Calculated properties

According to GGA-PBE, ZrOSe in Pnma has an E_f of -2.26 eV/atom.